First-principles data

Ga₅N₄Sb [Imm2], in the unit cell of Ga₅N₄As by PET-MAD-S 1.6 (machine-learned potential) → lowest optical-branch frequency at the BZ center (negative for an imaginary mode) 77.34 cm-1
InGa₂Si [Pmmm], in the unit cell of InGa₂Al by DFT-r2SCAN → mean nearest-neighbor separation 2.805 Å, average Si-site bond length (12 nearest neighbors) 2.838 Å
PdMn₈ [I4/mmm] by DFT-PBEsol → lowest optical-branch frequency at the BZ center (negative for an imaginary mode) 132.8 cm-1
BaHfN2 [P4/nmm] by DFT-r2SCAN → elastic modulus C33 140.3 GPa, elastic modulus C44 36.17 GPa, polycrystalline Poisson's ratio ν (Hill average) 0.325, vL (polycrystal) 4.671 km s⁻¹, speed of sound (shear waves, polycrystal) 2.379 km s⁻¹, Debye temperature ΘD from the average sound velocity 303.8 K